{"compound": "carbon dioxide", "space_group": "P42/mnm", "method": "PBE", "relative energy E_rel (reference: P41212 structure) [meV/atom]": 945.4}
{"compound": "SiO2", "space_group": "P6222", "method": "PBEsol", "relative energy E_rel (reference: P41212 structure) [meV/atom]": 6.94}